First-principles data

At the transition-state theory on rev-vdW-DF2//r²SCAN+rVV10 level, acetone adsorbed on clean (111) surface of copper (0.88 nm² cell, gas at 10 Pa) (remark: this method missed its lab check on desorption) shows a common logarithm of the fraction of sites occupied by the intact molecule at equilibrium at 250 °C, disregarding reactions of -8.1.

At the transition-state theory on r²SCAN+rVV10 level, WOCl4 adsorbed on clean (110) surface of tungsten (1.13 nm² cell, gas at 10 Pa) (remark: the adsorbed molecule has a nearly broken bond) shows a common logarithm of the fraction of sites occupied by the intact molecule at equilibrium at 250 °C, disregarding reactions of 0.0.